r2SCAN+U predicts that quadruple perovskite TmCu3Mn4O12 (Im-3, no. 204) (remark: metallic, and in good metals electrons carry most of the heat) has a bulk modulus divided by modulus of rigidity of 2.06, a longitudinal sound velocity vL of 7.38 km/s, a transverse acoustic velocity of 4.00 km/s, an average elastic wave velocity vm of 4.47 km/s, a Debye temp. of 629 K and a κ_min of 1.9 W/m·K.

DFT-r2SCAN gives Y3Ni7Ga2 (R-3m, no. 166) (remark: metallic, and in good metals electrons carry most of the heat) a bulk modulus divided by modulus of rigidity of 2.14, a longitudinal sound velocity vL of 5.34 km/s, a transverse acoustic velocity of 2.86 km/s, an average elastic wave velocity vm of 3.20 km/s, a Debye temp. of 387 K and a κ_min of 1.0 W/m·K.

DFT-r2SCAN predicts that ZrCrAl6 (P4/mmm, no. 123) (remark: metallic, and in good metals electrons carry most of the heat) has a bulk modulus divided by modulus of rigidity of 1.17, a longitudinal sound velocity vL of 7.55 km/s, a transverse acoustic velocity of 4.77 km/s, an average elastic wave velocity vm of 5.25 km/s, a Debye temp. of 619 K and a κ_min of 1.5 W/m·K.

DFT-r2SCAN predicts that Sc2NbPd9 (P4/mmm, no. 123) (remark: metallic, and in good metals electrons carry most of the heat) has a bulk modulus divided by modulus of rigidity of 2.09, a longitudinal sound velocity vL of 5.33 km/s, a transverse acoustic velocity of 2.88 km/s, an average elastic wave velocity vm of 3.21 km/s, a Debye temp. of 384 K and a κ_min of 0.99 W/m·K.

DFT-r2SCAN predicts that Pd5AgSb (P4/mmm, no. 123) (remark: metallic, and in good metals electrons carry most of the heat) has a bulk modulus divided by modulus of rigidity of 3.57, a longitudinal sound velocity vL of 4.34 km/s, a transverse acoustic velocity of 1.96 km/s, an average elastic wave velocity vm of 2.21 km/s, a Debye temp. of 256 K and a κ_min of 0.69 W/m·K.

DFT-r2SCAN gives RhIrO4 (Cmmm, no. 65) (remark: metallic, and in good metals electrons carry most of the heat) a bulk modulus divided by modulus of rigidity of 2.60, a longitudinal sound velocity vL of 6.66 km/s, a transverse acoustic velocity of 3.36 km/s, an average elastic wave velocity vm of 3.77 km/s, a Debye temp. of 512 K and a κ_min of 1.6 W/m·K.

DFT-r2SCAN gives La2Ga2Al5 (P4/mmm, no. 123) (remark: metallic, and in good metals electrons carry most of the heat) a bulk modulus divided by modulus of rigidity of 1.41, a longitudinal sound velocity vL of 5.37 km/s, a transverse acoustic velocity of 3.24 km/s, an average elastic wave velocity vm of 3.58 km/s, a Debye temp. of 386 K and a κ_min of 0.86 W/m·K.

r2SCAN+rVV10 predicts that Pb(SCN)2 (C2/c) has a bulk modulus divided by modulus of rigidity of 2.03, a longitudinal sound velocity vL of 3.61 km/s, a transverse acoustic velocity of 1.97 km/s, an average elastic wave velocity vm of 2.20 km/s, a Debye temp. of 248 K and a κ_min of 0.60 W/m·K.

DFT-r2SCAN predicts that CaPd4ZnSb2 (R-3m, no. 166) (remark: metallic, and in good metals electrons carry most of the heat) has a bulk modulus divided by modulus of rigidity of 3.82, a longitudinal sound velocity vL of 3.54 km/s, a transverse acoustic velocity of 1.56 km/s, an average elastic wave velocity vm of 1.76 km/s, a Debye temp. of 196 K and a κ_min of 0.52 W/m·K.

DFT-r2SCAN predicts that MgGaRhO4 (P4_122, no. 91) has a bulk modulus divided by modulus of rigidity of 2.41, a longitudinal sound velocity vL of 7.26 km/s, a transverse acoustic velocity of 3.75 km/s, an average elastic wave velocity vm of 4.20 km/s, a Debye temp. of 572 K and a κ_min of 1.7 W/m·K.

DFT-r2SCAN gives Zr7Rh3 (P6_3mc, no. 186) (remark: metallic, and in good metals electrons carry most of the heat) a bulk modulus divided by modulus of rigidity of 3.47, a longitudinal sound velocity vL of 4.56 km/s, a transverse acoustic velocity of 2.08 km/s, an average elastic wave velocity vm of 2.34 km/s, a Debye temp. of 254 K and a κ_min of 0.64 W/m·K.

DFT-r2SCAN predicts that Ba3La4O9 (R3, no. 146) has a bulk modulus divided by modulus of rigidity of 3.01, a longitudinal sound velocity vL of 4.82 km/s, a transverse acoustic velocity of 2.31 km/s, an average elastic wave velocity vm of 2.60 km/s, a Debye temp. of 286 K and a κ_min of 0.72 W/m·K.

DFT-r2SCAN predicts that Na4PbO4 (P-1, no. 2) has a bulk modulus divided by modulus of rigidity of 2.19, a longitudinal sound velocity vL of 4.29 km/s, a transverse acoustic velocity of 2.28 km/s, an average elastic wave velocity vm of 2.55 km/s, a Debye temp. of 305 K and a κ_min of 0.79 W/m·K.

DFT-r2SCAN predicts that Sc2Ti2Ge2N (I4/mmm) (remark: metallic, and in good metals electrons carry most of the heat) has a bulk modulus divided by modulus of rigidity of 1.83, a longitudinal sound velocity vL of 6.58 km/s, a transverse acoustic velocity of 3.70 km/s, an average elastic wave velocity vm of 4.12 km/s, a Debye temp. of 482 K and a κ_min of 1.2 W/m·K.

r2SCAN+U gives NiTe2O5 (Pnma, no. 62) a bulk modulus divided by modulus of rigidity of 2.12, a longitudinal sound velocity vL of 4.04 km/s, a transverse acoustic velocity of 2.17 km/s, an average elastic wave velocity vm of 2.43 km/s, a Debye temp. of 297 K and a κ_min of 0.79 W/m·K.

DFT-r2SCAN predicts that Sc2NiIr3Si4 (P-4m2, no. 115) (remark: metallic, and in good metals electrons carry most of the heat) has a bulk modulus divided by modulus of rigidity of 3.26, a longitudinal sound velocity vL of 5.40 km/s, a transverse acoustic velocity of 2.52 km/s, an average elastic wave velocity vm of 2.84 km/s, a Debye temp. of 340 K and a κ_min of 0.94 W/m·K.